DFT results

optB86b-vdW predicts that the SnSSe/ZrSe2 heterobilayer (SnSSe on top, ordered S-Sn-Se from the bottom) under interlayer sliding from AbC AcB to AbC BaC stacking (sites lettered from the bottom, anions in capitals, strained to a common lattice) (remark: not checked against measurements; rough, as the gap is nearly or fully closed) has a change in electrostatic potential difference across the slab (vacuum above minus vacuum below) of -152.1 mV and a switchable vertical polarization in 2D (half the absolute difference in areal dipole density between the two states) of 0.674 pC/m.